DFT results

am-InGaZnO4, nearest metal to an H on metal at an O vacancy holding one H (charge -1; with two electrons trapped on metals) / HSE06 on r2SCAN geometries (remark: such values missed their lab check; a learned potential made the glass; some sites may ionize in a larger cell; some sites include a lasting rearrangement of the glass; most sites are probably less stable than at charge +1) / mean abs(C_Q) of ⁶⁷Zn for 24 sites with Zn as that atom 20.0 MHz / 24-site minimum of the magnitude of C_Q = eQV_zz/h for Zn-67 where the atom in question is Zn 7.9 MHz / ⁶⁷Zn C_Q magnitude (max of 24 Zn sites) 35.6 MHz / 1σ scatter of absolute ⁶⁷Zn C_Q values over 24 sites occupied by Zn 6.5 MHz / site-averaged ⁶⁷Zn quadrupolar coupling magnitude abs(C_Q) over 16 sites bonded to 3 O and 1 H 20.4 MHz / site-averaged ⁶⁷Zn quadrupolar coupling magnitude abs(C_Q) over 7 sites bonded to 4 O and 1 H 18.6 MHz